Calculated properties

LDA run on WAlO4 [C2/m] (remark: doubtful: it includes the strain energy of another functional's geometry) finished: ΔEf = -2.88 eV/atom
PBEsol run on La3Te2S [P-3m1] finished: ΔEf = -1.80 eV/atom